[DFT-r2SCAN] Y2Pd5Cu5 (Pmmm): volume = 16.1 Å³ per atom
[r²SCANh] Sr3Sc4O9 (R3): volume = 13.6 Å³ per atom
[DFT-r2SCAN] Y2Co2In (P4/mbm): density = 6.62 g/cm³, cohesive energy = 4.27 eV/atom, states at Fermi level = 0.72 per eV per atom
[DFT-r2SCAN] HoNi2Al5 (Immm), fluorine interstitial (remark: 4f moments left out): binding energy of one added F atom = 3.25 eV, volume that one added F atom takes up = 9.8 Å³, change of the cell's net moment with one F atom added = 0.00 μB
[DFT-r2SCAN] TiMoPd6 (Pmm2): energy of formation = -0.34 eV per atom
[r²SCAN+rVV10] Sm2Mo2C3 (C2/m): energy of formation = -0.38 eV per atom
[RPBE] Pt3Au(0001) (R-3m), slab: large: adsorption energy of H by RPBE = -0.37 eV, adsorption energy of S by RPBE = -1.674 eV, adsorption energy of H less that of S by RPBE = 1.30 eV
[DFT-r2SCAN] NaHgGe(11-1) (P21/c): surface energy = 0.46 J/m²